rev-vdW-DF2 on r²SCAN+rVV10 geometries run on amorphous SiO2 of low density, one N2 molecule, at one cell's bottleneck, in a ring of 9 Si and 9 O atoms, centred 2.59 Å from the nearest atom of the undisturbed glass, closest contact N to O 2.79 Å (remark: not checked against measurements; the glass is a bond-switching model; one of the path's saddles is unconfirmed, so the barrier may be too low) finished: energy barrier for permeation from the gas phase to the highest saddle point on the most favourable path through the glass = 0.02 eV, diffusion energy barrier ΔE_diff (top of the easiest pathway through the glass, with the lowest-energy site as zero) = 0.25 eV